We ran DFT (r2SCAN) on Ta2W5 (R-3m) and found that its room-temperature resistivity is 5 μΩ cm.
As measured, Ta2Si (I4/mcm) has a resistivity of 124 μΩ cm (C16). We ran DFT (r2SCAN) on tetragonal Ta₂Si (ditantalum silicide) (I4/mcm, #140) and found that its room-temperature resistivity is 37 μΩ cm.